Relaxed structures from a DFT study of an O vacancy near the interface of HfO2 on Ge(001)

They can include metastable forms and reference structures, such as a clean host or a free molecule. Learned potentials proposed many of the starting structures, and made any amorphous part.

A periodic cell (Ge88H4Hf37O85, charge +2), relaxed in r2SCAN:
214
Lattice="11.3521 0 0 0 11.3521 0 -0.0988 -0.4446 27.7928" pbc="T T T"
Ge 8.159 5.441 0.436
Ge 5.916 7.918 0.421
Ge 2.657 0.047 0.543
Ge 0.309 2.414 0.456
Ge 11.103 8.68 0.513
Ge 5.127 3.191 0.665
Ge 3.334 4.961 0.675
Ge 8.793 11.181 0.722
Ge 9.818 6.92 1.679
Ge 7.071 9.727 1.731
Ge 4.202 1.331 1.917
Ge 1.447 4.054 1.913
Ge 4.264 6.855 1.922
Ge 1.328 9.883 1.944
Ge 6.913 4.12 2.036
Ge 10.084 1.345 2.062
Ge 11.298 5.553 3.17
Ge 8.474 8.331 3.24
Ge 2.816 8.392 3.233
Ge 5.66 11.187 3.201
Ge 8.493 2.739 3.323
Ge 2.769 2.633 3.424
Ge 5.635 5.572 3.496
Ge 0.022 11.22 3.506
Ge 1.381 6.947 4.641
Ge 7.083 1.237 4.676
Ge 9.92 4.18 4.719
Ge 9.869 9.749 4.736
Ge 4.247 9.804 4.689
Ge 4.192 4.094 4.797
Ge 7.09 7.009 4.797
Ge 1.417 1.282 4.904
Ge 5.672 2.668 6.128
Ge 2.774 5.552 6.133
Ge -0.021 8.346 6.112
Ge 8.476 11.201 6.137
Ge 11.314 2.751 6.197
Ge 8.514 5.582 6.177
Ge 5.651 8.421 6.174
Ge 2.87 11.195 6.21
Ge 7.078 4.118 7.545
Ge 4.2 6.97 7.549
Ge 4.289 1.286 7.611
Ge 9.88 1.29 7.566
Ge 1.4 4.169 7.607
Ge 9.937 6.98 7.609
Ge 1.391 9.761 7.551
Ge 7.084 9.824 7.601
Ge 5.633 5.539 8.945
Ge -0.029 11.203 8.948
Ge 5.701 -0.119 9.033
Ge 2.854 2.74 8.99
Ge 8.498 2.738 8.992
Ge -0.012 5.568 9.029
Ge 2.786 8.362 8.993
Ge 8.525 8.426 9.021
Ge 1.393 1.29 10.321
Ge 7.063 6.96 10.344
Ge 7.113 1.327 10.434
Ge 9.945 4.133 10.428
Ge 4.232 9.788 10.359
Ge 4.25 4.169 10.458
Ge 1.362 6.996 10.473
Ge 9.948 9.845 10.489
Ge 2.819 -0.106 11.71
Ge 0.02 2.659 11.806
Ge 8.515 5.609 11.777
Ge 5.622 8.342 11.758
Ge 8.576 -0.007 11.89
Ge 5.705 2.735 11.856
Ge 2.748 5.548 11.87
Ge 0 8.428 11.966
Ge 7.042 9.871 13.068
Ge 4.168 1.324 13.156
Ge 7.29 4.051 13.229
Ge 4.185 6.949 13.249
Ge 1.327 4.119 13.283
Ge 9.896 6.961 13.346
Ge 1.51 9.907 13.278
Ge 10.036 1.341 13.419
Ge 5.498 -0.219 14.438
Ge 5.873 5.617 14.35
Ge 8.18 8.316 14.528
Ge 2.644 2.54 14.646
Ge 10.846 5.08 14.552
Ge 3.171 8.725 14.621
Ge 9.166 3.267 14.71
Ge 0.305 0.076 14.799
O 6.75 7.192 14.755
O 4.38 9.965 15.263
O 1.492 1.337 15.496
H 6.302 0.46 15.564
H -0.044 5.37 15.966
O 3.495 2.862 16.134
O 5.805 5.213 16.087
O 2.517 8.481 16.216
O 8.004 8.781 16.249
O 10.93 10.707 16.194
O 2.99 5.651 16.372
O 8.848 3.019 16.474
O 8.438 5.923 16.746
Hf 6.539 7.124 16.9
O -0.045 7.903 17.047
O 4.264 0.541 17.312
O 4.886 8.025 17.25
O 8.001 0.579 17.448
Hf 1.833 6.914 17.433
O 5.772 3.04 17.532
Hf 7.497 4.189 17.544
O 2.047 10.698 17.546
Hf 2.387 1.369 17.623
Hf 3.996 4.444 17.55
Hf 3.964 9.793 17.574
Hf 6.119 1.09 17.926
Hf 0.233 9.747 17.916
O 0.248 5.676 17.95
Hf 8.129 9.89 18.045
O 6.084 10.274 18.114
O 2.242 3.37 18.154
Hf 9.797 6.797 18.197
Hf 9.681 1.675 18.438
O 5.81 5.628 18.444
O 0.474 1.326 18.525
O 7.603 7.721 18.556
O 9.877 10.986 18.593
O 1.927 8.39 18.845
O 2.813 5.709 18.931
O 9.838 8.723 18.876
O 8.041 2.788 19.054
O 10.454 3.556 19.072
O 8.287 5.285 19.064
Hf 0.937 4.333 19.285
O 3.989 9.948 19.595
O 2.841 1.199 19.735
O 5.749 0.96 19.855
O 4.257 3.798 19.956
Hf 6.771 6.459 19.987
O 0.511 10.263 19.984
O 7.802 10.279 20.035
O 10.236 6.183 20.153
O 10.016 1.335 20.548
Hf 9.091 4.109 20.53
O 5.934 8.163 20.523
Hf 0.98 0.902 20.573
Hf 5.821 10.269 20.609
Hf 2.454 9.119 20.7
Hf 9.733 10.377 20.655
Hf 4.412 2.066 20.873
O 1.041 2.918 20.869
Hf 3.44 5.47 20.909
O 1.282 5.458 21.054
O 3.391 7.403 21.287
O 7.821 5.481 21.467
O 5.399 5.82 21.689
O 9.601 8.617 21.653
Hf 10.98 6.75 21.893
O 2.002 10.866 21.928
O 8.114 3.008 22.035
O 4.153 9.58 22.035
O 0.926 8.307 22.068
O 10.37 4.427 22.232
O 10.882 -0.15 22.258
O 5.389 0.383 22.268
O 8.313 0.054 22.437
O 3.143 1.795 22.45
O 5.333 3.064 22.504
Hf 5.165 7.871 22.464
O 6.708 9.413 22.489
Hf 1.018 3.888 22.641
O 3.02 4.448 22.619
Hf 9.564 1.583 22.747
Hf 6.766 4.398 22.814
Hf 3.612 -0.126 23.274
O 9.494 6.738 23.341
Hf 8.445 8.496 23.304
Hf 0.616 9.88 23.343
O 0.28 2.054 23.396
O 0.551 5.713 23.631
O 6.835 7.238 23.709
Hf 6.738 -0.179 23.81
Hf 3.822 3.149 23.947
O 2.442 9.787 24.204
O 4.39 7.296 24.277
O 10.325 9.051 24.267
O 9.402 3.096 24.353
Hf 9.747 5.06 24.396
O 5.136 4.599 24.615
O 7.674 5.058 24.578
O 4.986 10.344 24.582
O 9.419 0.731 24.652
O 1.838 3.649 24.691
O 3.074 1.341 24.875
O 6.861 1.588 24.853
O 7.966 9.793 24.86
O 0.362 -0.273 25.124
Hf 1.074 1.631 25.224
Hf 5.97 6.289 25.234
Hf 1.383 5.675 25.525
Hf 3.571 8.788 25.538
Hf 9.782 10.429 25.62
O 2.048 7.5 25.747
Hf 8.474 2.132 25.851
O 10.836 5.478 26.016
O 10.974 2.278 26.599
O 5.184 7.78 26.592
O 2.672 4.927 26.876
O 8.544 0.336 27.012
H 5.48 2.378 27.035
H 0.31 7.847 26.988
O 8.41 3.75 27.055
O 3.285 9.944 27.137
O 6.891 6.166 27.346
O 1.529 0.896 27.525
O 9.874 9.575 27.618

A periodic cell (Ge88H4Hf37O85, charge +2), relaxed in HSE06:
214
Lattice="11.3521 0 0 0 11.3521 0 -0.0988 -0.4446 27.7928" pbc="T T T"
Ge 8.152 5.44 0.436
Ge 5.914 7.911 0.423
Ge 2.652 0.032 0.549
Ge 0.319 2.397 0.467
Ge 11.101 8.671 0.521
Ge 5.115 3.189 0.676
Ge 3.322 4.955 0.688
Ge 8.804 11.162 0.725
Ge 9.813 6.91 1.683
Ge 7.072 9.718 1.735
Ge 4.197 1.32 1.921
Ge 1.445 4.04 1.927
Ge 4.266 6.847 1.928
Ge 6.91 4.117 2.039
Ge 1.326 9.874 1.956
Ge 10.087 1.334 2.068
Ge 11.296 5.546 3.172
Ge 8.475 8.323 3.243
Ge 2.818 8.385 3.236
Ge 5.663 11.181 3.199
Ge 8.494 2.734 3.32
Ge 2.772 2.623 3.431
Ge 5.638 5.568 3.501
Ge 0.026 11.215 3.516
Ge 1.382 6.941 4.639
Ge 7.085 1.233 4.673
Ge 9.92 4.174 4.719
Ge 9.87 9.742 4.736
Ge 4.249 9.799 4.688
Ge 4.195 4.088 4.798
Ge 7.092 7.006 4.802
Ge 1.42 1.277 4.913
Ge 5.677 2.664 6.126
Ge 2.776 5.549 6.129
Ge -0.017 8.341 6.11
Ge 8.479 11.2 6.133
Ge 11.315 2.75 6.198
Ge 8.518 5.578 6.178
Ge 5.653 8.42 6.174
Ge 2.877 11.189 6.213
Ge 7.081 4.114 7.542
Ge 4.202 6.969 7.545
Ge 1.394 9.757 7.549
Ge 4.294 1.285 7.61
Ge 9.882 1.289 7.563
Ge 1.404 4.168 7.603
Ge 9.941 6.979 7.608
Ge 7.088 9.825 7.596
Ge 5.636 5.539 8.939
Ge -0.025 11.202 8.942
Ge 5.709 -0.119 9.029
Ge 2.858 2.741 8.985
Ge 8.502 2.738 8.989
Ge -0.004 5.569 9.026
Ge 2.791 8.361 8.992
Ge 8.53 8.43 9.015
Ge 1.397 1.291 10.313
Ge 7.065 6.966 10.332
Ge 7.119 1.327 10.431
Ge 9.952 4.135 10.42
Ge 4.241 9.789 10.354
Ge 4.251 4.173 10.452
Ge 1.369 6.996 10.472
Ge 9.952 9.847 10.483
Ge 2.829 -0.101 11.699
Ge 0.025 2.661 11.796
Ge 5.706 2.739 11.843
Ge 8.524 5.621 11.757
Ge 5.628 8.343 11.754
Ge 8.583 -0.004 11.886
Ge 2.757 5.551 11.873
Ge 0.008 8.433 11.955
Ge 4.174 1.331 13.15
Ge 7.046 9.876 13.063
Ge 7.292 4.065 13.194
Ge 1.331 4.118 13.277
Ge 4.193 6.957 13.252
Ge 9.9 6.97 13.332
Ge 1.52 9.91 13.261
Ge 10.039 1.349 13.41
Ge 5.894 5.628 14.343
Ge 5.495 -0.219 14.433
Ge 10.839 5.08 14.533
Ge 8.19 8.325 14.522
Ge 2.643 2.538 14.644
Ge 3.172 8.731 14.625
Ge 9.146 3.279 14.676
O 6.771 7.197 14.746
Ge 0.319 0.079 14.775
O 4.368 9.979 15.252
O 1.498 1.333 15.479
H 6.306 0.458 15.556
H -0.054 5.37 15.95
O 3.473 2.862 16.139
O 5.835 5.217 16.073
O 2.52 8.473 16.214
O 8.025 8.789 16.241
O 10.97 10.668 16.151
O 8.79 3.043 16.419
O 3.004 5.653 16.388
O 8.448 5.943 16.752
Hf 6.556 7.131 16.888
O -0.039 7.895 17.059
O 4.916 8.058 17.223
O 4.273 0.553 17.327
Hf 1.838 6.912 17.438
O 8.005 0.594 17.476
O 5.764 3.053 17.541
Hf 7.491 4.201 17.535
O 2.062 10.705 17.542
Hf 2.39 1.373 17.62
Hf 3.992 4.439 17.563
Hf 3.981 9.806 17.582
Hf 6.124 1.106 17.949
Hf 0.254 9.745 17.891
O 0.25 5.671 17.953
Hf 8.127 9.895 18.042
O 6.095 10.297 18.119
O 2.249 3.368 18.168
Hf 9.804 6.797 18.2
O 5.811 5.647 18.431
O 0.478 1.333 18.524
Hf 9.679 1.665 18.476
O 9.899 10.968 18.542
O 7.605 7.739 18.55
O 1.951 8.394 18.837
O 2.806 5.703 18.942
O 9.855 8.723 18.899
O 8.042 2.811 19.043
O 10.449 3.55 19.078
O 8.282 5.305 19.057
Hf 0.934 4.33 19.288
O 4.01 9.947 19.602
O 2.839 1.202 19.739
O 5.752 0.966 19.875
O 4.257 3.801 19.974
Hf 6.767 6.476 19.978
O 0.53 10.267 19.964
O 7.83 10.292 20.035
O 10.24 6.166 20.157
O 10.003 1.287 20.53
Hf 9.09 4.143 20.524
O 5.948 8.176 20.54
Hf 0.986 0.904 20.565
Hf 5.841 10.281 20.631
Hf 9.781 10.324 20.605
Hf 2.466 9.12 20.698
Hf 4.409 2.066 20.892
O 1.017 2.913 20.872
Hf 3.436 5.469 20.918
O 1.281 5.446 21.059
O 3.394 7.404 21.292
O 7.809 5.499 21.457
O 5.396 5.829 21.685
O 9.588 8.604 21.659
Hf 10.973 6.742 21.902
O 1.985 10.862 21.931
O 8.121 3.036 22.02
O 4.148 9.583 22.035
O 0.915 8.308 22.052
O 10.845 -0.178 22.247
O 10.366 4.45 22.236
O 5.365 0.382 22.287
O 8.238 0.12 22.487
O 3.135 1.795 22.455
O 5.331 3.063 22.516
Hf 5.16 7.877 22.468
O 6.702 9.424 22.504
Hf 1.009 3.889 22.642
O 3.012 4.44 22.618
Hf 9.537 1.573 22.746
Hf 6.761 4.409 22.803
Hf 3.593 -0.134 23.28
Hf 8.439 8.498 23.311
Hf 0.602 9.873 23.337
O 0.268 2.055 23.391
O 9.493 6.744 23.354
O 0.544 5.708 23.637
O 6.829 7.247 23.713
Hf 6.714 -0.176 23.843
Hf 3.814 3.149 23.95
O 2.427 9.77 24.2
O 4.394 7.303 24.283
O 10.316 9.053 24.27
O 9.376 3.095 24.351
Hf 9.738 5.058 24.391
O 5.125 4.603 24.616
O 7.661 5.065 24.562
O 4.952 10.337 24.594
O 9.433 0.741 24.669
O 1.829 3.648 24.687
O 3.056 1.345 24.871
O 6.852 1.568 24.912
O 7.965 9.8 24.865
O 0.36 -0.278 25.115
Hf 1.056 1.631 25.214
Hf 5.963 6.29 25.233
Hf 1.372 5.666 25.536
Hf 3.56 8.783 25.543
Hf 9.78 10.431 25.623
O 2.048 7.483 25.75
Hf 8.477 2.126 25.864
O 10.823 5.475 26.008
O 10.99 2.275 26.616
O 5.178 7.77 26.6
O 2.639 4.913 26.898
O 8.559 0.325 27.024
H 5.465 2.378 27.046
H 0.327 7.831 27.007
O 8.405 3.752 27.059
O 3.277 9.928 27.148
O 6.891 6.17 27.357
O 1.52 0.871 27.544
O 9.876 9.56 27.62

A periodic cell (Ge88H4Hf37O85, charge +2), relaxed in HSE06:
214
Lattice="11.3521 0 0 0 11.3521 0 -0.0988 -0.4446 27.7928" pbc="T T T"
Ge 8.216 5.518 0.341
Ge 5.904 7.943 0.416
Ge 2.636 0.055 0.544
Ge 0.316 2.413 0.47
Ge 11.13 8.718 0.493
Ge 5.109 3.204 0.623
Ge 3.31 4.969 0.702
Ge 8.815 11.192 0.737
Ge 9.848 6.958 1.653
Ge 7.075 9.748 1.721
Ge 4.204 1.343 1.895
Ge 1.452 4.042 1.945
Ge 6.971 4.118 1.916
Ge 4.28 6.862 1.92
Ge 1.334 9.9 1.964
Ge 10.114 1.344 2.083
Ge 11.309 5.575 3.155
Ge 2.836 8.406 3.226
Ge 8.496 8.354 3.22
Ge 5.669 11.21 3.182
Ge 8.513 2.761 3.289
Ge 2.792 2.631 3.43
Ge 5.705 5.569 3.428
Ge 0.051 11.234 3.531
Ge 7.1 1.266 4.646
Ge 1.401 6.965 4.623
Ge 9.933 4.203 4.696
Ge 4.266 9.824 4.674
Ge 9.885 9.765 4.73
Ge 4.245 4.11 4.754
Ge 7.119 7.02 4.768
Ge 1.446 1.296 4.92
Ge 5.702 2.69 6.11
Ge 2.82 5.575 6.091
Ge 0.005 8.364 6.098
Ge 5.678 8.438 6.142
Ge 8.499 11.238 6.111
Ge -0.018 2.782 6.178
Ge 8.541 5.605 6.162
Ge 2.902 11.207 6.212
Ge 9.906 1.32 7.548
Ge 7.105 4.143 7.527
Ge 4.227 6.999 7.524
Ge 1.417 9.777 7.543
Ge 4.323 1.311 7.596
Ge 1.439 4.197 7.567
Ge 9.967 7.002 7.593
Ge 7.111 9.853 7.562
Ge 0 -0.121 8.928
Ge 5.66 5.573 8.919
Ge 5.736 -0.099 9.008
Ge 2.88 2.77 8.96
Ge 8.53 2.77 8.976
Ge 0.04 5.598 9
Ge 2.822 8.389 8.985
Ge 8.556 8.467 8.984
Ge 1.433 1.315 10.296
Ge 7.088 7.014 10.3
Ge 4.271 9.822 10.35
Ge 7.143 1.35 10.407
Ge 4.265 4.208 10.425
Ge 9.995 4.167 10.395
Ge 1.402 7.021 10.463
Ge 9.975 9.874 10.463
Ge 2.864 -0.064 11.702
Ge 8.568 5.683 11.703
Ge 0.063 2.684 11.776
Ge 5.715 2.767 11.798
Ge 5.659 8.375 11.751
Ge 8.605 0.02 11.867
Ge 2.791 5.583 11.873
Ge 0.039 8.467 11.937
Ge 7.317 4.112 13.087
Ge 7.07 9.914 13.063
Ge 4.208 1.38 13.155
Ge 1.36 4.141 13.267
Ge 4.23 6.991 13.261
Ge 9.931 7.01 13.312
Ge 1.554 9.932 13.254
Ge 10.072 1.365 13.378
Ge 5.962 5.656 14.306
Ge 5.524 -0.175 14.439
Ge 10.845 5.095 14.493
Ge 8.232 8.372 14.521
Ge 9.133 3.309 14.562
Ge 3.202 8.767 14.646
Ge 2.665 2.568 14.666
O 6.813 7.239 14.717
Ge 0.352 0.103 14.764
O 4.358 10.058 15.254
O 1.526 1.349 15.478
H 6.326 0.486 15.573
H -0.057 5.358 15.917
O 5.956 5.214 16.03
O 11.027 10.683 16.146
O 3.452 2.872 16.194
O 2.552 8.472 16.228
O 8.056 8.826 16.245
O 8.671 3.075 16.263
O 3.087 5.671 16.454
O 8.501 5.991 16.706
Hf 6.59 7.147 16.856
O -0.006 7.907 17.042
O 5.011 8.174 17.151
O 4.355 0.608 17.41
Hf 7.487 4.218 17.435
Hf 1.865 6.916 17.448
O 8.053 0.562 17.502
O 2.128 10.72 17.532
Hf 2.436 1.398 17.637
O 5.748 3.096 17.579
Hf 4.05 9.874 17.619
Hf 3.979 4.427 17.662
O 0.277 5.653 17.887
Hf 0.325 9.75 17.874
Hf 6.221 1.186 18.059
Hf 8.139 9.878 18.078
O 2.23 3.373 18.241
Hf 9.853 6.767 18.15
O 6.135 10.35 18.272
O 5.768 5.71 18.4
O 0.517 1.264 18.538
Hf 9.726 1.578 18.534
O 7.605 7.76 18.541
O 9.947 10.883 18.541
O 1.961 8.385 18.846
O 8.029 2.746 18.946
O 9.909 8.647 18.948
O 10.457 3.491 19.007
O 8.256 5.297 18.98
O 2.773 5.7 19.013
Hf 0.894 4.384 19.341
O 4.005 9.939 19.639
O 2.885 1.194 19.76
Hf 6.757 6.504 19.943
O 5.799 1.008 19.972
O 0.586 10.242 19.969
O 4.278 3.812 20.053
O 10.288 6.079 20.086
O 7.911 10.273 20.103
Hf 9.073 4.121 20.422
Hf 1.052 0.919 20.568
O 10.05 1.239 20.56
O 5.948 8.191 20.559
Hf 9.875 10.096 20.582
Hf 2.45 9.099 20.719
Hf 5.873 10.298 20.657
O 1.083 2.913 20.845
Hf 4.411 2.069 20.987
Hf 3.4 5.452 21
O 1.265 5.456 21.136
O 3.38 7.395 21.327
O 7.837 5.534 21.383
O 5.399 5.831 21.714
O 9.468 8.399 21.68
O 8.085 3.039 21.925
Hf 10.841 6.601 21.946
O 10.393 4.331 21.973
O 1.886 10.826 21.975
O 0.794 8.215 22.057
O 4.117 9.588 22.053
O 5.282 0.399 22.338
O 10.62 10.942 22.326
O 3.071 1.779 22.47
Hf 5.149 7.892 22.485
O 6.694 9.446 22.537
O 8.024 0.34 22.562
O 5.277 3.12 22.648
Hf 9.493 1.564 22.675
Hf 0.919 3.833 22.659
O 2.931 4.447 22.711
Hf 6.799 4.404 22.699
Hf 3.509 -0.147 23.298
O 0.252 1.931 23.302
Hf 8.38 8.424 23.382
Hf 0.527 9.756 23.368
O 9.37 6.607 23.498
O 0.311 5.554 23.721
O 6.752 7.261 23.788
Hf 6.635 -0.154 23.902
Hf 3.716 3.157 24.05
O 2.369 9.723 24.195
O 9.412 3.183 24.314
O 4.313 7.293 24.266
O 10.248 8.956 24.352
O 7.402 4.977 24.533
O 4.866 10.325 24.628
O 9.468 0.8 24.676
O 1.701 3.581 24.734
Hf 9.538 5.089 24.792
O 2.961 1.304 24.892
O 7.932 9.843 24.866
O 6.86 1.564 25.023
O 4.771 4.583 24.993
O 0.313 -0.351 25.131
Hf 0.965 1.583 25.189
Hf 5.79 6.239 25.263
Hf 3.506 8.779 25.544
Hf 1.314 5.651 25.56
Hf 9.74 10.437 25.623
O 1.99 7.465 25.718
Hf 8.52 2.137 25.849
O 10.824 5.621 26.217
O 10.928 2.269 26.63
O 5.094 7.751 26.615
O 8.581 4.078 26.742
O 8.572 0.381 27.047
H 5.434 2.368 26.992
O 2.486 4.922 26.979
H 0.383 7.928 26.981
O 3.223 9.921 27.15
O 6.891 6.227 27.335
O 1.488 0.877 27.53
O 9.865 9.59 27.614

A periodic cell (Ge88H4Hf37O85), relaxed in HSE06:
214
Lattice="11.3521 0 0 0 11.3521 0 -0.0988 -0.4446 27.7928" pbc="T T T"
Ge 7.98 5.842 0.182
Ge 0.306 2.416 0.478
Ge 6.053 7.742 0.539
Ge 11.089 8.705 0.538
Ge 2.644 0.056 0.562
Ge 5.063 3.281 0.651
Ge 3.247 5.032 0.719
Ge 8.764 11.161 0.75
Ge 9.728 6.977 1.646
Ge 6.954 9.762 1.719
Ge 6.947 4.278 1.844
Ge 4.17 1.4 1.914
Ge 4.199 6.971 1.918
Ge 1.404 4.073 1.962
Ge 1.294 9.93 1.974
Ge 10.051 1.369 2.062
Ge 11.233 5.611 3.139
Ge 8.45 2.833 3.225
Ge 8.429 8.415 3.218
Ge 5.642 11.276 3.196
Ge 2.759 8.444 3.257
Ge 2.741 2.666 3.447
Ge 5.612 5.618 3.406
Ge -0.004 11.276 3.522
Ge 7.067 1.339 4.638
Ge 1.327 6.997 4.628
Ge 9.875 4.227 4.679
Ge 7.055 7.052 4.749
Ge 9.835 9.799 4.727
Ge 4.222 9.87 4.67
Ge 4.204 4.149 4.757
Ge 1.395 1.322 4.924
Ge 8.461 -0.063 6.098
Ge 5.664 2.735 6.114
Ge 2.768 5.61 6.084
Ge 8.486 5.638 6.144
Ge 11.299 8.399 6.105
Ge 5.636 8.477 6.134
Ge 11.285 2.818 6.169
Ge 2.861 11.238 6.214
Ge 9.869 1.355 7.546
Ge 7.066 4.182 7.531
Ge 4.186 7.032 7.514
Ge 1.377 9.805 7.542
Ge 7.074 9.894 7.547
Ge 4.285 1.345 7.591
Ge 1.395 4.229 7.561
Ge 9.915 7.03 7.587
Ge 11.318 -0.088 8.924
Ge 5.62 5.611 8.918
Ge 5.702 -0.066 9.002
Ge 2.843 2.804 8.951
Ge 8.495 2.805 8.976
Ge -0.002 5.629 8.996
Ge 2.787 8.415 8.981
Ge 8.517 8.506 8.974
Ge 1.405 1.344 10.291
Ge 7.055 7.054 10.29
Ge 4.242 9.847 10.342
Ge 7.114 1.377 10.404
Ge 4.228 4.237 10.418
Ge 9.966 4.192 10.398
Ge 1.371 7.045 10.461
Ge 9.947 9.902 10.456
Ge 2.837 -0.041 11.693
Ge 8.536 5.72 11.688
Ge 5.636 8.408 11.747
Ge 0.044 2.707 11.78
Ge 5.679 2.792 11.787
Ge 8.583 0.046 11.862
Ge 2.763 5.608 11.876
Ge 0.018 8.497 11.934
Ge 4.184 1.394 13.148
Ge 7.281 4.146 13.059
Ge 7.052 9.94 13.064
Ge 1.343 4.16 13.279
Ge 4.213 7.019 13.253
Ge 9.908 7.036 13.3
Ge 1.539 9.959 13.258
Ge 10.057 1.379 13.379
Ge 5.938 5.68 14.304
Ge 5.512 -0.148 14.443
Ge 9.098 3.334 14.516
Ge 10.813 5.117 14.48
Ge 8.221 8.397 14.518
Ge 3.204 8.796 14.639
Ge 2.651 2.573 14.669
O 6.807 7.255 14.717
Ge 0.341 0.118 14.786
O 4.37 10.068 15.265
O 1.517 1.361 15.491
H 6.312 0.527 15.569
H 11.253 5.378 15.907
O 5.937 5.229 16.023
O 3.495 2.851 16.168
O 8.612 3.095 16.195
O 2.568 8.453 16.209
O 8.064 8.845 16.244
O 11.048 10.682 16.172
O 3.101 5.649 16.401
O 8.517 6 16.695
Hf 6.626 7.147 16.857
O 0.035 7.907 17.059
O 5.035 8.163 17.183
Hf 7.512 4.217 17.447
Hf 1.915 6.908 17.434
O 4.396 0.608 17.459
O 8.106 0.551 17.544
O 2.173 10.699 17.526
O 5.783 3.084 17.562
Hf 4.024 4.415 17.606
Hf 2.463 1.372 17.676
Hf 4.1 9.87 17.673
O 0.329 5.636 17.856
Hf 0.374 9.743 17.903
Hf 6.274 1.192 18.104
Hf 8.178 9.866 18.111
O 2.287 3.356 18.219
Hf 9.908 6.745 18.165
O 6.181 10.351 18.287
O 5.851 5.685 18.388
O 7.65 7.768 18.533
O 0.548 1.238 18.563
Hf 9.78 1.535 18.606
O 9.99 10.838 18.579
O 2.02 8.379 18.845
O 8.068 2.75 18.926
O 10.503 3.468 18.985
O 8.337 5.306 18.963
O 2.865 5.684 18.951
O 9.968 8.599 18.999
Hf 0.942 4.356 19.311
O 4.049 9.938 19.68
O 2.891 1.149 19.773
Hf 6.82 6.508 19.941
O 5.839 0.995 20.011
O 4.326 3.744 20.041
O 0.639 10.238 19.989
O 10.374 6.047 20.083
O 7.966 10.246 20.139
Hf 9.174 4.155 20.416
O 5.989 8.188 20.55
O 10.109 1.211 20.603
Hf 9.93 10.021 20.632
Hf 1.084 0.9 20.666
Hf 5.922 10.287 20.716
O 1.11 2.901 20.828
Hf 2.476 9.066 20.753
Hf 3.449 5.407 20.947
Hf 4.395 2.012 21.016
O 1.349 5.416 21.047
O 3.418 7.354 21.312
O 7.915 5.546 21.354
O 5.446 5.791 21.62
O 9.473 8.329 21.739
O 8.172 3.007 21.844
O 10.464 4.377 21.992
Hf 10.877 6.562 22.019
O 0.805 8.231 22.019
O 1.903 10.771 22.036
O 4.131 9.543 22.089
O 5.283 0.345 22.363
O 10.64 10.885 22.364
O 3.033 1.691 22.461
Hf 6.791 4.309 22.534
Hf 5.176 7.851 22.469
O 8.015 0.357 22.579
Hf 0.976 3.872 22.641
O 3.019 4.362 22.636
O 6.722 9.404 22.567
Hf 9.493 1.569 22.72
O 5.274 3.035 22.67
O 0.237 1.948 23.275
Hf 3.525 -0.199 23.364
Hf 8.415 8.328 23.447
Hf 0.568 9.706 23.419
O 0.691 5.742 23.55
O 9.422 6.499 23.611
O 6.784 7.149 23.685
Hf 6.657 -0.196 23.939
Hf 3.722 3.143 24.085
O 4.364 7.308 24.262
O 2.412 9.641 24.264
O 9.311 3.247 24.407
O 7.144 4.72 24.368
O 10.293 8.91 24.399
O 9.492 0.802 24.695
O 1.693 3.58 24.683
O 4.897 10.302 24.68
O 2.94 1.293 24.907
O 7.97 9.805 24.868
O 0.337 -0.355 25.129
O 6.825 1.485 25.071
O 4.613 4.571 25.115
Hf 9.145 5.141 25.113
Hf 0.934 1.595 25.174
Hf 5.822 6.168 25.203
Hf 1.306 5.639 25.516
Hf 3.577 8.703 25.63
Hf 9.758 10.43 25.64
O 2.077 7.417 25.84
Hf 8.476 2.124 25.893
O 10.813 5.561 26.11
O 7.754 6.254 26.309
O 10.935 2.259 26.631
O 5.208 7.529 26.687
O 8.432 3.915 26.91
O 8.568 0.329 27.042
H 5.336 2.406 27.018
O 2.335 4.817 27.007
H 0.363 7.886 27.046
O 3.27 9.916 27.189
O 1.476 0.865 27.552
O 9.859 9.587 27.638
